Calculated properties

r²SCAN on HSE06 geometries gives interstitial nitrogen in ordered Hf0.5Zr0.5O2 in Pc (polar orthorhombic phase, Hf and Zr in alternate (001) planes, charge +2, spin 1/2, about C1 symmetry, nucleus: Zr with 6 O at 2.06 to 2.25 Å and 1 N at 2.16 Å, 2.16 Å from the atom with the most spin) a ⁹¹Zr quadrupole coupling constant CQ of -39.4 MHz and an integrated spin magnetization in the atom's Voronoi volume of -0.004 electrons.
HSE06 gives a pair made of a native oxygen interstitial and interstitial hydrogen in monoclinic ZrO2 in P21/c (charge 0, spin 1/2, about C1 symmetry, nucleus: Zr with 8 O at 2.06 to 2.36 Å, 4.26 Å from the atom with the most spin) (remark: this charge is never the stable one) a ⁹¹Zr quadrupole coupling constant CQ of -29.3 MHz, an EFG asymmetry parameter η of 0.42, an integrated spin magnetization in the atom's Voronoi volume of 0.008 electrons, an atomic s spin population ρs (PAW sphere) of 0.001 electrons, a p-orbital spin population in the atom's PAW sphere of 0.001 electrons and an integrated d spin density inside the atomic PAW sphere of 0.004 electrons.